First-principles data

HSE06@PBE gives hexagonal MgIn₂S₄ (space group P6₃mc) (+1% uniaxial strain along [1-100]) a calculated E_gap of 1.46 eV.

TM predicts that ScPb2TaO6 (space group P4/mbm) has a calculated E_gap of 1.82 eV.

Measurements on Al0.2Ga0.8As (alloy, F-43m) find a band gap of 1.7 eV (film, host layers of quantum well solar cell). LDA predicts that tetragonal Ga₄AlAs₅ (space group I-4) (+0.5% biaxial strain in the (001) plane) has a calculated E_gap of 0.73 eV.

In the lab, unstrained Kr (solid, Fm-3m) shows a band gap of 11.61 eV. HSE06+D3 gives cubic Kr (space group Fm-3m) (+3% biaxial strain in the (111) plane, other dimensions held) a calculated E_gap of 8.61 eV.

GGA-PBEsol predicts that orthorhombic InGa₃AsBi₃ (space group Amm2) has a calculated E_gap of 0.00 eV.

TASK predicts that HgZn4S2Se3 (space group R3m) has a calculated E_gap of 1.94 eV.

HSE06+D3(BJ) gives triclinic C₁₈H₁₂N₄ (space group P-1) (at 1.5 GPa) a calculated E_gap of 2.02 eV.

evGW0@r2SCAN predicts that trigonal ScGe₂BiTe₅ (space group P3m1) (-3% biaxial strain in the (0001) plane) has a calculated E_gap of 0.66 eV.